DFT results

r²SCAN+U gives monoclinic Mn<sub>4</sub>Al<sub>5</sub>Cr<sub>3</sub>O<sub>16</sub> (space group P2) a calculated direct band gap of 3.22 eV.